When a defect pair of substitutional Cd on the Ga site and substitutional P on the N site in gallium nitride (GaN) (charge 0, spin 1/2, about Cs symmetry, nucleus: Ga with 3 N at 1.92 to 1.94 Å and 1 P at 2.22 Å, 2.22 Å from the atom with the most spin, mean of 2 alike) is calculated with DD-PBE0 on HSE06 geometries, the quadrupole coupling eQVzz/h of ⁶⁹Ga is 11.0 MHz and the net spin on the atom (in its Voronoi cell) is 0.007 electrons.